DFT results

Crystal	Symmetry	Case	Theory	Lattice thermal conductivity κL of an individual 100 nm crystallite along the a axis [W/m·K]	Grain-interior phonon thermal conductivity parallel to b at 100 nm grain size [W/m·K]	Lattice thermal conductivity κL of an individual 100 nm crystallite along the c axis [W/m·K]
monoclinic Ba(IO₃)₂	C2/c	at 300 K	DFT (r2SCAN)	1.2	0.68	1.3